Computed values

## hafnon (HfSiO<sub>4</sub>), substitutional Y on the Hf site adjacent to interstitial H, charge -1, spin 1/2, about C1 symmetry, nucleus: Hf with 8 O at 2.09 to 2.33 Å, 4.07 Å from the atom with the most spin
r2SCAN on HSE06 geometries results
remark: this charge is never the stable one
N↑ − N↓ in the atom's Voronoi cell: 0.011 electrons

## SiH<sub>2</sub>Cl<sub>2</sub>* → SiHCl<sub>2</sub>* + H* on W-precovered, Si-terminated tetragonal WSi<sub>2</sub>(112) (18.5 W/nm²), lateral cell area: 1.24 nm²
RPBE//rev-vdW-DF2 results
remark: the layer is metastable; only an estimate, as no saddle converged; a reactant or product has no intact minimum; further bonds break past the saddle
saddle-point energy with respect to the gaseous reactant: -2.73 eV

## amorphous GeSe, reaction Ge-Ge + HF → Ge-F + H-Ge of one molecule with one Ge-Ge bond, at one 2.53 Å bond picked as typical, with the attacked Ge bonded to 2 Se and 2 Ge, and the leaving Ge to 2 Se and 2 Ge at angles of 95°, 108° and 139° to the bond
r2SCAN+rVV10 results
remark: not checked against measurements; a learned potential made the glass
pre-reactive complex energy relative to the separated reactants (free molecule and empty glass): -0.28 eV

## interstitial H near the interface of Si3N4 on Si(111), 3.1 Å into the amorphous Si3N4 from interface 2, bonded to 2 Si at charge +1, bonded to 1 Si at charge -1
TASK results
remark: one site in one model; includes a wider rearrangement of the stack; the H stays a proton, with its electrons on the stack's own atoms; not converged with the cell's size; its depth differs with its charge; the same calculation in HSE06 missed its lab check
effective correlation energy U_eff at charge state 0: -1.29 eV